Calculated properties

AuNiSn4 (P4/mmm, No. 123)
functional: HSE06
density of states within about 0.4 eV of the Fermi level: 0.368 states/eV per atom
highest zone-centre vibration of the computed cell: 164.4 cm⁻¹